Formula	Space group	Case	Functional	Remark	Result
Sc2Se3	R-3m	sheet, 3 layers	HSE06+D3	-	average nearest-neighbour interatomic distance 2.646 Å; thickness t measured between outermost atomic centres 25.33 Å; average interlayer spacing 9.548 Å
VS2	R3m, no. 160	-	r²SCAN+D3(BJ)	-	electronic DOS in a window of about ±0.4 eV centered on the Fermi energy 0.287 states/eV per atom; spin polarization near EF -59.22 %; Hill-averaged shear modulus GH 32.39 GPa; Young's modulus (Voigt–Reuss–Hill average) 79.85 GPa; maximum local spin moment 0.956 Bohr magnetons; Poisson's ratio (Hill) 0.233
Ag5Al3	R3m, no. 160	(11-20) face, 5.8 Å film	SevenNet-0 (machine-learned potential)	-	surface energy γ 0.84 J m-2
CaCu4Zn4	I4/m	(101) surface, 3.8 Å film	DFT-r2SCAN	doubtful	electronic DOS in a window of about ±0.2 eV centered on the Fermi energy 0.239 states/eV per atom
honeycomb Li2IrO3	-	(010) face, 12.6 Å film	DFT (LDA)	doubtful: it includes the strain energy of another functional's geometry	surface energy γ 3.25 J m-2
Fe3GaSi2	P6/mmm, no. 191	-	DFT-PBEsol	-	elastic constant C13 90.29 GPa; elastic constant C33 310.1 GPa; elastic constant C44 93.66 GPa; maximum local spin moment 1.435 Bohr magnetons; Poisson's ratio (Hill) 0.256
MnNi14Sn	P4/mmm	neutral Ni vacancy (site 2 of 5), 32-atom cell	DFT-PBEsol	-	electronic DOS in a window of about ±0.4 eV centered on the Fermi energy 1.329 states/eV per atom; spin polarization near EF -38.35 %; total magnetic moment per cell 19.16 Bohr magnetons; maximum local spin moment 3.225 Bohr magnetons
Zr5S2	C2/c, no. 15	(001) face, 9.6 Å film	DFT-PBEsol	-	electronic DOS in a window of about ±0.2 eV centered on the Fermi energy 0.969 states/eV per atom
Ti2Rh2CoCuAl2	P-4m2, no. 115	Ir substitutional on Co, 1 in 4	DFT-PBEsol	-	electronic DOS in a window of about ±0.4 eV centered on the Fermi energy 0.578 states/eV per atom; spin polarization near EF 15.14 %; total magnetic moment per cell 4.517 Bohr magnetons; maximum local spin moment 1.258 Bohr magnetons
Nb3WCN3	P3m1	(11-20) surface, 5.9 Å film	r²SCAN+D3(BJ)-ATM	-	electronic DOS in a window of about ±0.2 eV centered on the Fermi energy 0.587 states/eV per atom
Ga4AlPSb4	Imm2	-	DFT-HSE06	-	calculated max. energy gap near EF 0.816 eV; calculated E_LUMO − E_HOMO 0.816 eV
CoNi2Ga6	P-3m1	-	DFT-HSE06	doubtful: it includes the strain energy of another functional's geometry	E_f -0.22 eV per atom
Hf2TiRh3	P4/mmm	(110) surface, 8.7 Å film	DFT-PBEsol	-	workfunction 4.15 eV
Sr2Zn3O5	Immm, no. 71	(010) face, 6.3 Å film	DFT (LDA)	-	calculated Eg 1.23 eV
FeCoSi	P-62m, no. 189	Ru substitutional on Co, 1 in 9	DFT-r2SCAN	-	electronic DOS in a window of about ±0.4 eV centered on the Fermi energy 0.527 states/eV per atom; spin polarization near EF -57.05 %; total magnetic moment per cell 28.6 Bohr magnetons; maximum local spin moment 2.810 Bohr magnetons
Cs2MgBr4	I4/mmm, no. 139	(100) face, 13.4 Å film	DFT-PBEsol	-	electron affinity (EA) 2.17 eV
Ti3Ni2Si4	C2/m	(001) surface, 6.8 Å film	v2-sregTM	-	workfunction 4.13 eV
Nb3V2N5	Cm, no. 8	-	rSCAN	doubtful: it includes the strain energy of another functional's geometry	E_f -1.25 eV per atom
A15 Mo3Pt	Pm-3n, no. 223	-	optB86b-vdW	-	electronic DOS in a window of about ±0.4 eV centered on the Fermi energy 1.015 states/eV per atom
Cd2Zn6S5Te3	P3m1	neutral S-on-Te antisite (site 1 of 3), 48-atom cell	DFT-HSE06	-	average outward breathing displacement of the defect's nearest neighbours -0.226 Å; maximum host-atom displacement 0.237 Å
Cs2SCl4Br2	I4/mmm, no. 139	(100) face, 11.1 Å film	TASK	-	ionisation energy 6.52 eV
VMn2As	Fm-3m, no. 225	Ge substitutional on As, 1 in 8	HLE17	-	electronic DOS in a window of about ±0.4 eV centered on the Fermi energy 0.514 states/eV per atom
La2Pd4InAl3	C222, no. 21	neutral In antisite on the La site, 30-atom cell, from the pure elements	r²SCAN+SOC	doubtful: it includes the strain energy of another functional's geometry	energy of formation 2.49 eV
K6MnTe4	P63mc, no. 186	-	WC	-	maximum local spin moment 4.379 Bohr magnetons